DFT results

| Compound | Space group | Functional | Result | expt. |
|---|---|---|---|---|
| cubic Ni1 Rh1 V6 | Pm-3, #200 | PBEsol | Poisson's ratio (Hill average) 0.297; longitudinal speed of sound in a polycrystal 6.951 km/s; transverse speed of sound in a polycrystal 3.736 km/s; elastic Debye temperature 532.3 K | - |
| cubic B1 Ir6 Sc2 | Fm-3m, #225 | HSE06 | Poisson's ratio (Hill average) 0.259; longitudinal speed of sound in a polycrystal 5.478 km/s; transverse speed of sound in a polycrystal 3.125 km/s; elastic Debye temperature 427.7 K | - |
| cubic F6 Fr2 In1 Na1 | Fm-3m, #225 | PBEsol | Poisson's ratio (Hill average) 0.288; longitudinal speed of sound in a polycrystal 3.073 km/s; transverse speed of sound in a polycrystal 1.676 km/s; elastic Debye temperature 211.7 K | - |
| Sc6Ga2O | Fm-3m | HSE06 | Poisson's ratio (Hill average) 0.279; longitudinal speed of sound in a polycrystal 5.871 km/s; transverse speed of sound in a polycrystal 3.251 km/s; elastic Debye temperature 406.5 K | - |
| cubic In1 Pd4 Sr1 | F-43m, #216 | HSEsol | Poisson's ratio (Hill average) 0.395 | - |
| cubic Hf6 In2 N1 | Fm-3m, #225 | r2SCAN | Poisson's ratio (Hill average) 0.352; longitudinal speed of sound in a polycrystal 3.970 km/s; transverse speed of sound in a polycrystal 1.898 km/s; elastic Debye temperature 236.6 K | - |
| cubic Be2 C1 | Fm-3m, #225 | r2SCAN | Poisson's ratio (Hill average) 0.078; longitudinal speed of sound in a polycrystal 14.65 km/s; transverse speed of sound in a polycrystal 9.908 km/s; elastic Debye temperature 1705 K | Poisson's ratio 0.1 (ceramic, 298 K, hot pressed, 92% dense, 90-96% pure) |
| perovskite CsCaH3 | - | PBEsol | Poisson's ratio (Hill average) 0.178; longitudinal speed of sound in a polycrystal 4.112 km/s; transverse speed of sound in a polycrystal 2.574 km/s; elastic Debye temperature 318.1 K | - |
| tetragonal ordered La2FeAl0.5Ga0.5C | I4/mmm, #139 | PBEsol | Poisson's ratio (Hill average) 0.299 | - |
| Sr3Pt4Zn4 | I-43m | PBEsol | Poisson's ratio (Hill average) 0.370 | - |
| cubic Hf3 Pb1 | Pm-3m, #221 | optB88-vdW | Poisson's ratio (Hill average) 0.321; longitudinal speed of sound in a polycrystal 3.404 km/s; transverse speed of sound in a polycrystal 1.749 km/s; elastic Debye temperature 206.3 K | - |
| cubic H8 Np3 Y1 | Pm-3m, #221 | LDA | Poisson's ratio (Hill average) 0.347; longitudinal speed of sound in a polycrystal 3.616 km/s; transverse speed of sound in a polycrystal 1.748 km/s; elastic Debye temperature 261.9 K | - |
| Ba3Ta4O12 | Im-3m | HSE06 | Poisson's ratio (Hill average) 0.254 | - |
| cubic Be1 S4 Zn3 | P-43m, #215 | LDA | Poisson's ratio (Hill average) 0.294; longitudinal speed of sound in a polycrystal 6.083 km/s; transverse speed of sound in a polycrystal 3.283 km/s; elastic Debye temperature 422.4 K | - |
| cubic Cu4 Mg1 Sc1 | F-43m, #216 | HSE06 | Poisson's ratio (Hill average) 0.289 | - |
| Ru2Ni3Pt5Pd2 | Imm2 | PBEsol | Poisson's ratio (Hill average) 0.326; longitudinal speed of sound in a polycrystal 5.007 km/s; transverse speed of sound in a polycrystal 2.545 km/s; elastic Debye temperature 355.9 K | - |
| Pt4NiAl4Co | Amm2 | PBEsol | Poisson's ratio (Hill average) 0.320; longitudinal speed of sound in a polycrystal 5.073 km/s; transverse speed of sound in a polycrystal 2.613 km/s; elastic Debye temperature 366.4 K | - |
| cubic Cu3 Ti5 | Im-3m, #229 | PBEsol | Poisson's ratio (Hill average) 0.415; longitudinal speed of sound in a polycrystal 5.215 km/s; transverse speed of sound in a polycrystal 1.991 km/s; elastic Debye temperature 276.3 K | - |
| Nb2TiVS5O3 | Cm | PBEsol | Poisson's ratio (Hill average) 0.311; longitudinal speed of sound in a polycrystal 6.156 km/s; transverse speed of sound in a polycrystal 3.224 km/s; elastic Debye temperature 424.3 K | - |
| cubic Ni1 Y2 Zn1 | Fm-3m, #225 | HSE06 | Poisson's ratio (Hill average) 0.302 | - |
| cubic Ba1 Bi1 Hg1 Na1 | F-43m, #216 | PBEsol | Poisson's ratio (Hill average) 0.312; longitudinal speed of sound in a polycrystal 2.425 km/s; transverse speed of sound in a polycrystal 1.267 km/s; elastic Debye temperature 132.8 K | - |